{"compound": "Al2In4P3Sb3", "space_group": "Cm, monoclinic", "method": "DFT-LDA", "remark": "doubtful: the gap is so narrow that the bands may be inverted", "effective mass of electrons [m₀]": 0.05}
{"compound": "TiMoN2", "space_group": "P3m1", "system": "+2.4% biaxial strain in the (0001) plane", "method": "PET-OMat-S (machine-learned potential)", "E_strain [meV per atom]": 15.58, "average in-plane normal stress (+ tensile, − compressive) [GPa]": 9.790}
{"compound": "O4SiTi", "space_group": "F-43m, cubic", "system": "on the lattice of ZrSiO4", "method": "r²SCAN", "calculated minimum direct energy gap [eV]": 3.985}
{"compound": "HgCd2Zn2S5", "space_group": "R3m", "system": "+3% biaxial strain in the (0001) plane", "method": "GGA-PBE", "effective mass of electrons [m₀]": 0.09}
{"compound": "SnSiGe2", "space_group": "P3m1", "system": "-1% biaxial strain in the (0001) plane", "method": "GGA-PBE", "electronic DOS in a window of about ±0.2 eV centered on the Fermi energy [states/eV per atom]": 0.089, "E_strain [meV per atom]": 2.420, "average in-plane normal stress (+ tensile, − compressive) [GPa]": -1.399}
{"compound": "AlN4Sc2Y", "space_group": "R3m, rhombohedral", "method": "GGA-PBE", "formation enthalpy [eV/atom]": -1.57}
{"compound": "HfO4Si", "space_group": "P2_1, monoclinic", "method": "GGA-PBEsol", "effective mass of electrons [m₀]": 0.66}
{"compound": "N2O6Zn", "space_group": "Pa-3, cubic", "system": "+1.5% uniaxial strain along [111]", "method": "GGA-PBEsol", "unit cell dimension a [Å]": 7.500, "density ρ [g/cm^3]": 2.982, "average nearest-neighbor distance [Å]": 1.350, "d_min(N–first shell) [Å]": 1.254, "longest N bond length in the first coordination shell [Å]": 1.255, "average strain perpendicular to the loading direction [%]": -0.423}
{"compound": "CoNbS4", "system": "sheet", "method": "DFT-LDA", "workfunction [eV]": 5.38}
{"compound": "Mo3NbTa3W", "space_group": "Cmm2, orthorhombic", "system": "+1% biaxial strain in the (001) plane", "method": "GGA-PBE", "unit cell dimension a [Å]": 3.267, "cell length b [Å]": 4.679, "c-axis length [Å]": 17.84, "density ρ [g/cm^3]": 13.49, "average nearest-neighbor distance [Å]": 2.760, "d_min(Nb–first shell) [Å]": 2.761}
{"compound": "AlC4Hf6Si", "space_group": "P-6m2, hexagonal", "method": "PET-OMat-S (machine-learned potential)", "formation enthalpy [eV/atom]": -0.88}
{"compound": "AlCuNi", "space_group": "P3m1, trigonal", "method": "r²SCAN", "remark": "doubtful: it includes the strain energy of another functional's geometry", "formation enthalpy [eV/atom]": -0.14}
{"compound": "CoRu3Si8", "space_group": "Pm-3m", "method": "GGA-PBEsol", "incompressibility [GPa]": 186}
{"compound": "S2Se2SnV", "space_group": "P3m1, trigonal", "method": "DFT-LDA", "electronic DOS in a window of about ±0.2 eV centered on the Fermi energy [states/eV per atom]": 0.390, "near-EF spin polarization [%]": 76.67, "largest local spin magnetic moment μ_spin [μB]": 1.383}
{"compound": "ScAlN2", "space_group": "P4/mmm", "system": "+3% shear strain between [100] and [001]", "method": "vdW-DF-C09", "calculated minimum direct energy gap [eV]": 0.535}
{"compound": "Al2GaN4Sc", "space_group": "Pm, monoclinic", "system": "-1.6% biaxial strain in the (001) plane", "method": "HSE", "calculated minimum direct energy gap [eV]": 4.573}
{"compound": "Hf2S8SnZr", "system": "sheet, on the lattice of Hf2TiSnS8", "method": "GGA-PBEsol", "ionisation energy [eV]": 6.31}
{"compound": "wurtzite InSb", "method": "GGA-PBE", "incompressibility [GPa]": 36, "observed": "InSb (zincblende, F-43m): bulk modulus 45.6 GPa (ultrasonic)"}
{"compound": "CNaO3Rb", "space_group": "P3m1, trigonal", "system": "-0.5% uniaxial strain along [0001]", "method": "revPBE+D3(BJ)", "calculated E_gap [eV]": 3.31}
{"compound": "RhRu5", "space_group": "Pmm2, orthorhombic", "system": "+3% uniaxial strain along [100]", "method": "GGA-PBE", "mean atomic volume [Å3/atom]": 14.0}
{"compound": "wurtzite GaP", "space_group": "P63mc", "system": "+2.4% uniaxial strain along [11-20], other dimensions held", "method": "GGA-PBE", "effective mass of electrons [m₀]": 0.17, "observed": "unstrained GaP (F-43m): electron mass 0.35 m_e (298 K)"}
{"compound": "Al2PAs", "space_group": "R-3m", "method": "r²SCAN", "mean atomic volume [Å3/atom]": 17.1}
{"compound": "P2Pt3Se2", "space_group": "I2_13, cubic", "method": "MACE-MPA-0 (machine-learned potential)", "mean atomic volume [Å3/atom]": 22.9}
{"compound": "BC2Ge2", "space_group": "I4/mmm, tetragonal", "method": "PET-MAD-S 1.6 (machine-learned potential)", "mean atomic volume [Å3/atom]": 12.1}
{"compound": "KSnP", "space_group": "P63mc", "system": "on the lattice of KSnAs", "method": "r²SCAN", "calculated E_gap [eV]": 0.73}
{"compound": "γ′-CFe4", "system": "spins alternating (111) planes", "method": "GGA-PBE", "density ρ [g/cm^3]": 7.223, "average nearest-neighbor distance [Å]": 2.042}
{"compound": "AlGa2N3", "space_group": "Cm, monoclinic", "system": "+0.75% biaxial strain in the (001) plane", "method": "GGA-PBEsol", "unit cell dimension a [Å]": 11.71, "cell length b [Å]": 3.182, "c-axis length [Å]": 7.455, "density ρ [g/cm^3]": 5.167, "average nearest-neighbor distance [Å]": 1.921, "d_min(Ga–first shell) [Å]": 1.935}
{"compound": "SnPtSe4", "space_group": "P-3m1", "system": "+0.75% biaxial strain in the (0001) plane", "method": "vdW-DF-cx", "calculated E_gap [eV]": 0.00}
{"compound": "NiW", "space_group": "P4/mmm, tetragonal", "method": "r²SCAN", "unit cell dimension a [Å]": 2.654, "c-axis length [Å]": 3.729, "density ρ [g/cm^3]": 15.34, "average nearest-neighbor distance [Å]": 2.645, "d_min(Ni–first shell) [Å]": 2.645, "longest Ni bond length in the first coordination shell [Å]": 2.654}
{"compound": "AlN4P3", "space_group": "Imm2, orthorhombic", "method": "PET-OMat-S (machine-learned potential)", "remark": "doubtful: it includes the strain energy of another functional's geometry", "formation enthalpy [eV/atom]": 0.09}
{"compound": "CsNaSe", "space_group": "P4/nmm, tetragonal", "method": "mBJ", "calculated E_gap [eV]": 3.37}
{"compound": "ordered W0.375Mo0.625N", "space_group": "P-6m2, hexagonal", "system": "-2.25% biaxial strain in the (0001) plane", "method": "r²SCAN", "electronic DOS in a window of about ±0.4 eV centered on the Fermi energy [states/eV per atom]": 0.359, "E_strain [meV per atom]": 26.37, "average in-plane normal stress (+ tensile, − compressive) [GPa]": -19.11}